Computed values

compound  symmetry  system  functional  remark  E_surf [J/m2]
Mo3N2  Immm  (130) surface  r²SCAN+rVV10  -  2.10
KCuSn3  I4mm  (101) surface  r2SCAN  -  0.47
ScSb  Pm-3m  (100) surface  r²SCAN+rVV10  perhaps lowered by a distortion  0.46
V2Rh5Ge  P4/mmm  (112) surface  r2SCAN  -  1.98
MgAl2Ge2  P-3m1  (10-11) surface  r2SCAN  -  0.64
TiPtGa  P63/mmc  (11-23) surface  r2SCAN  -  1.79
LaMg6Zn4  P-6m2  (21-31) surface  r2SCAN  -  1.03
La8Sn5Bi  I-4  (211) surface  r²SCAN+rVV10  -  1.06